Computed values

Within r2SCAN, antimony-site tin (Sn(Sb)) (next to 4 Ga) in orthorhombic ordered Ga0.75Al0.25Sb (space group Amm2) (on 1 of 16 sublattice sites) is found to have a substitution energy of 0.82 eV. Within PBEsol, the (11-20) face of rhombohedral Mg4Au3Cu (space group R-3m) (9.1 Å slab) is found to have a work function of 4.03 eV. monoclinic ZrTi3V2C6 (space group C2/m) was studied in BLYP (remark: doubtful: it includes the strain energy of another functional's geometry), where its formation energy equals -0.81 eV/atom. Within r2SCAN, the (100) face of orthorhombic Ca2ZrO4 (space group Pbam) (5.7 Å slab) is found to have a surface energy of 1.56 J/m2.